Calculated properties

r2SCAN run on B1 Ca2 P1 Pt6 (space group Pmmn, No. 59) finished: ħω_p (intraband, unscreened) = 2.92 eV, lowest bare plasma energy over all polarisations = 2.63 eV, lowest plasmon frequency = 13.30 eV, Q_LSP (−ε′/ε″) at 633 nm = 0.13, solar absorptance of an opaque sample = 43 %, luminous transmittance T_lum for a 10 nm thin film = 30 %
r²SCAN+rVV10 run on Bi1 Se5 Y6 (space group C2/m, No. 12) finished: ħω_p (intraband, unscreened) = 3.77 eV, lowest bare plasma energy over all polarisations = 3.34 eV, lowest plasmon frequency = 16.64 eV, Q_LSP (−ε′/ε″) at 633 nm = 0.53, solar absorptance of an opaque sample = 46 %, luminous transmittance T_lum for a 10 nm thin film = 72 %
r2SCAN run on Mg1 Pt5 Si1 (space group P4/mmm, No. 123) finished: ħω_p (intraband, unscreened) = 5.43 eV, lowest plasmon frequency = 19.15 eV, Q_LSP (−ε′/ε″) at 633 nm = 0.03, solar absorptance of an opaque sample = 37 %, luminous transmittance T_lum for a 10 nm thin film = 17 %, energy width ΔE of the hyperbolic window = 0.00 eV
r2SCAN run on Rh4SbAs3 (space group Pm) finished: ħω_p (intraband, unscreened) = 2.90 eV, lowest bare plasma energy over all polarisations = 2.45 eV, lowest plasmon frequency = 20.28 eV, solar absorptance of an opaque sample = 48 %, luminous transmittance T_lum for a 10 nm thin film = 22 %, energy width ΔE of the hyperbolic window = 0.00 eV
r2SCAN run on C4 Co1 Sc3 (space group Immm, No. 71) finished: ħω_p (intraband, unscreened) = 2.34 eV, lowest bare plasma energy over all polarisations = 1.29 eV, lowest plasmon frequency = 21.84 eV, solar absorptance of an opaque sample = 55 %, luminous transmittance T_lum for a 10 nm thin film = 32 %, energy width ΔE of the hyperbolic window = 0.24 eV
r²SCAN+rVV10 run on Bi2 Ce4 Fe1 (space group I4/mmm, No. 139) finished: ħω_p (intraband, unscreened) = 2.28 eV, lowest bare plasma energy over all polarisations = 1.53 eV, lowest plasmon frequency = 11.18 eV, solar absorptance of an opaque sample = 55 %, luminous transmittance T_lum for a 10 nm thin film = 25 %, energy width ΔE of the hyperbolic window = 0.00 eV
r2SCAN run on Sc6Si2BiSe3 (space group C2/m) finished: ħω_p (intraband, unscreened) = 3.00 eV, lowest bare plasma energy over all polarisations = 2.78 eV, lowest plasmon frequency = 17.01 eV, solar absorptance of an opaque sample = 58 %, luminous transmittance T_lum for a 10 nm thin film = 36 %, energy width ΔE of the hyperbolic window = 0.00 eV
r²SCAN+rVV10 run on CaHfBi2 (space group R3m) finished: ħω_p (intraband, unscreened) = 2.79 eV, lowest bare plasma energy over all polarisations = 2.69 eV, lowest plasmon frequency = 14.00 eV, solar absorptance of an opaque sample = 56 %, luminous transmittance T_lum for a 10 nm thin film = 38 %, energy width ΔE of the hyperbolic window = 0.00 eV
r2SCAN run on Pd12 Sr1 (space group I4/mmm, No. 139) finished: ħω_p (intraband, unscreened) = 3.36 eV, lowest bare plasma energy over all polarisations = 3.06 eV, lowest plasmon frequency = 7.91 eV, Q_LSP (−ε′/ε″) at 633 nm = 0.42, solar absorptance of an opaque sample = 33 %, luminous transmittance T_lum for a 10 nm thin film = 23 %
r2SCAN run on ScHfZr2N (space group P4/mmm) finished: ħω_p (intraband, unscreened) = 3.27 eV, lowest bare plasma energy over all polarisations = 2.93 eV, lowest plasmon frequency = 12.58 eV, solar absorptance of an opaque sample = 45 %, luminous transmittance T_lum for a 10 nm thin film = 33 %, energy width ΔE of the hyperbolic window = 0.00 eV
r2SCAN run on LaZrIr2Zn (space group I-4m2) finished: ħω_p (intraband, unscreened) = 3.47 eV, lowest plasmon frequency = 14.02 eV, solar absorptance of an opaque sample = 44 %, luminous transmittance T_lum for a 10 nm thin film = 19 %, energy width ΔE of the hyperbolic window = 0.00 eV, mean imaginary dielectric constant ε₂ due to interband transitions at wavelengths of 800 to 2500 nm = 37
r2SCAN run on TiRhPtZn (space group F-43m) finished: ħω_p (intraband, unscreened) = 4.43 eV, lowest plasmon frequency = 12.80 eV, solar absorptance of an opaque sample = 48 %, luminous transmittance T_lum for a 10 nm thin film = 28 %, mean imaginary dielectric constant ε₂ due to interband transitions at wavelengths of 800 to 2500 nm = 26
r²SCAN+rVV10 run on niobium(IV) sulfide (space group R-3m, No. 166) finished: ħω_p (intraband, unscreened) = 4.40 eV, lowest bare plasma energy over all polarisations = 1.34 eV, lowest plasmon frequency = 21.37 eV, Q_LSP (−ε′/ε″) at 633 nm = 0.14, solar absorptance of an opaque sample = 56 %, luminous transmittance T_lum for a 10 nm thin film = 66 %
r2SCAN run on Ag3Au4 (space group I4/mmm) finished: ħω_p (intraband, unscreened) = 7.93 eV, lowest bare plasma energy over all polarisations = 7.87 eV, Q_LSP (−ε′/ε″) at 633 nm = 4.0, solar absorptance of an opaque sample = 18 %, luminous transmittance T_lum for a 10 nm thin film = 54 %, energy width ΔE of the hyperbolic window = 0.00 eV
r²SCAN+rVV10 run on Br5 Cu1 Pr4 (space group C2/m, No. 12) finished: ħω_p (intraband, unscreened) = 1.18 eV, lowest bare plasma energy over all polarisations = 0.68 eV, lowest plasmon frequency = 10.19 eV, solar absorptance of an opaque sample = 70 %, luminous transmittance T_lum for a 10 nm thin film = 70 %, energy width ΔE of the hyperbolic window = 0.35 eV
r2SCAN run on Sc2Ru3Cu (space group R-3m) finished: ħω_p (intraband, unscreened) = 4.10 eV, lowest bare plasma energy over all polarisations = 3.40 eV, lowest plasmon frequency = 9.91 eV, Q_LSP (−ε′/ε″) at 633 nm = 0.37, solar absorptance of an opaque sample = 34 %, luminous transmittance T_lum for a 10 nm thin film = 16 %
r2SCAN run on Ag1 Ca2 Zn5 (space group Cmcm, No. 63) finished: ħω_p (intraband, unscreened) = 4.55 eV, lowest bare plasma energy over all polarisations = 3.74 eV, lowest plasmon frequency = 10.64 eV, Q_LSP (−ε′/ε″) at 633 nm = 1.2, solar absorptance of an opaque sample = 24 %, luminous transmittance T_lum for a 10 nm thin film = 30 %
r2SCAN run on Mo4 V5 Zn1 (space group P4/mmm, No. 123) finished: ħω_p (intraband, unscreened) = 4.59 eV, lowest bare plasma energy over all polarisations = 2.78 eV, lowest plasmon frequency = 11.83 eV, Q_LSP (−ε′/ε″) at 633 nm = 0.09, solar absorptance of an opaque sample = 35 %, luminous transmittance T_lum for a 10 nm thin film = 16 %
r2SCAN run on Ga11 Zn1 (space group P6/mmm, No. 191) finished: ħω_p (intraband, unscreened) = 10.35 eV, lowest bare plasma energy over all polarisations = 9.54 eV, lowest plasmon frequency = 13.49 eV, Q_LSP (−ε′/ε″) at 633 nm = 3.8, solar absorptance of an opaque sample = 6 %, luminous transmittance T_lum for a 10 nm thin film = 9 %
r2SCAN run on NiIr3 (space group I4/mmm) finished: ħω_p (intraband, unscreened) = 6.49 eV, lowest bare plasma energy over all polarisations = 4.76 eV, Q_LSP (−ε′/ε″) at 633 nm = 0.55, solar absorptance of an opaque sample = 24 %, luminous transmittance T_lum for a 10 nm thin film = 8 %, energy width ΔE of the hyperbolic window = 0.00 eV
r2SCAN run on Ni12ZnB5 (space group Immm) finished: ħω_p (intraband, unscreened) = 2.40 eV, lowest bare plasma energy over all polarisations = 2.12 eV, lowest plasmon frequency = 20.15 eV, Q_LSP (−ε′/ε″) at 633 nm = 0.31, solar absorptance of an opaque sample = 36 %, luminous transmittance T_lum for a 10 nm thin film = 21 %
r2SCAN run on Cu1 In3 La3 Rh2 (space group P-62m, No. 189) finished: ħω_p (intraband, unscreened) = 3.55 eV, lowest bare plasma energy over all polarisations = 2.52 eV, lowest plasmon frequency = 12.20 eV, Q_LSP (−ε′/ε″) at 633 nm = 0.13, solar absorptance of an opaque sample = 41 %, luminous transmittance T_lum for a 10 nm thin film = 24 %
r2SCAN run on Ag1 Au3 Ba2 Sn4 (space group P-4m2, No. 115) finished: ħω_p (intraband, unscreened) = 4.76 eV, lowest bare plasma energy over all polarisations = 3.74 eV, lowest plasmon frequency = 11.09 eV, Q_LSP (−ε′/ε″) at 633 nm = 0.26, solar absorptance of an opaque sample = 40 %, luminous transmittance T_lum for a 10 nm thin film = 35 %
r²SCAN+rVV10 run on Ge1 Sn1 Te3 (space group P-31m, No. 162) finished: ħω_p (intraband, unscreened) = 2.52 eV, lowest plasmon frequency = 16.30 eV, solar absorptance of an opaque sample = 61 %, luminous transmittance T_lum for a 10 nm thin film = 36 %, energy width ΔE of the hyperbolic window = 0.00 eV, mean imaginary dielectric constant ε₂ due to interband transitions at wavelengths of 800 to 2500 nm = 7.3
r²SCAN+rVV10 run on La2 Te4 Y1 (space group I-42d, No. 122) finished: ħω_p (intraband, unscreened) = 2.15 eV, lowest bare plasma energy over all polarisations = 2.07 eV, lowest plasmon frequency = 15.26 eV, solar absorptance of an opaque sample = 68 %, luminous transmittance T_lum for a 10 nm thin film = 48 %, energy width ΔE of the hyperbolic window = 0.00 eV
r2SCAN run on In5 Ir2 La4 (space group P2/m, No. 10) finished: ħω_p (intraband, unscreened) = 3.51 eV, lowest bare plasma energy over all polarisations = 3.05 eV, lowest plasmon frequency = 12.17 eV, Q_LSP (−ε′/ε″) at 633 nm = 0.29, solar absorptance of an opaque sample = 39 %, luminous transmittance T_lum for a 10 nm thin film = 28 %
r2SCAN run on B2 Ta3 (space group P4/mbm, No. 127) finished: ħω_p (intraband, unscreened) = 4.76 eV, lowest bare plasma energy over all polarisations = 4.32 eV, lowest plasmon frequency = 23.20 eV, solar absorptance of an opaque sample = 44 %, luminous transmittance T_lum for a 10 nm thin film = 21 %, energy width ΔE of the hyperbolic window = 0.00 eV
r²SCAN+rVV10 run on Se6 Ta2 Ti1 (space group C2/m, No. 12) finished: ħω_p (intraband, unscreened) = 3.80 eV, lowest bare plasma energy over all polarisations = 1.17 eV, lowest plasmon frequency = 20.23 eV, solar absorptance of an opaque sample = 57 %, luminous transmittance T_lum for a 10 nm thin film = 66 %, energy width ΔE of the hyperbolic window = 0.37 eV
r2SCAN run on Ga3 Ti1 Zn3 (space group R-3m, No. 166) finished: ħω_p (intraband, unscreened) = 5.01 eV, lowest bare plasma energy over all polarisations = 4.55 eV, lowest plasmon frequency = 13.87 eV, solar absorptance of an opaque sample = 41 %, luminous transmittance T_lum for a 10 nm thin film = 16 %, energy width ΔE of the hyperbolic window = 0.00 eV
r2SCAN run on B2 Ca1 La1 Pt8 (space group P6/mmm, No. 191) finished: ħω_p (intraband, unscreened) = 3.86 eV, lowest bare plasma energy over all polarisations = 3.02 eV, lowest plasmon frequency = 12.38 eV, Q_LSP (−ε′/ε″) at 633 nm = 0.14, solar absorptance of an opaque sample = 40 %, luminous transmittance T_lum for a 10 nm thin film = 23 %
r2SCAN run on La2Rh3ZnSi4 (space group P-4m2) finished: ħω_p (intraband, unscreened) = 4.03 eV, lowest bare plasma energy over all polarisations = 2.50 eV, lowest plasmon frequency = 15.50 eV, Q_LSP (−ε′/ε″) at 633 nm = 0.22, solar absorptance of an opaque sample = 41 %, luminous transmittance T_lum for a 10 nm thin film = 34 %
r2SCAN run on As1 Mg1 Pd1 (space group P4/nmm, No. 129) finished: ħω_p (intraband, unscreened) = 4.38 eV, lowest bare plasma energy over all polarisations = 4.26 eV, lowest plasmon frequency = 15.78 eV, solar absorptance of an opaque sample = 51 %, luminous transmittance T_lum for a 10 nm thin film = 67 %, energy width ΔE of the hyperbolic window = 0.00 eV